DFT results

## transition state of the gas-phase silylation ScCp2Cl + Si2H6 → Sc(SiH3)Cp2 + SiH3Cl, via the spin-singlet route
ωB97X-D3(BJ) results
Sc···Cl separation in the bond undergoing cleavage: 2.62 Å
MBO of the breaking Sc–Cl bond: 0.46
Si···Si distance (breaking bond): 2.58 Å
Mayer bond order for the silicon–silicon bond being cleaved: 0.60
length of the forming Sc–Si bond: 2.66 Å
Mayer bond order of the forming Sc-Si bond: 0.49

## gaseous ScCl3(py), name: trichloro(pyridine)scandium
ωB97X-D3(BJ) results
r(Sc-Cl) (center to ligand): 2.307 Å
Sc–N interatomic distance: 2.225 Å
smallest Cl–Sc–Cl valence angle: 114 degrees
largest chlorine–scandium–chlorine bond angle: 118 degrees
Cl-Sc-N bond angle: 100 degrees